Computed values

Task: estimate the RPBE result for B at the coincidence heterointerface formed by Ta-terminated trigonal Ta₂N(0001) and Cu(111) (area per solute 0.72 nm², supercell with 13:9 surface cells, rotation angle 13.9°, in-plane strains in Ta₂N of -1.2% and -1.2%) (remark: not checked against measurements; an idealized interface, with no sites tried inside the Ta2N).
Answer: solute trapping energy at the most stable trap site relative to an interstitial site in bulk Cu, negative if trapped -1.12 eV

Task: estimate the DFT-PBEsol result for N at the Cu(001)/TiN(001) coincidence interface (area per solute 0.83 nm², supercell with 13:9 surface cells, rotation angle 33.7°, in-plane strains in TiN of 1.5% and 1.5%) (remark: not checked against measurements; an idealized interface, with no sites tried inside the TiN).
Answer: solute trapping energy at the most stable trap site relative to an interstitial site in bulk Cu, negative if trapped -1.52 eV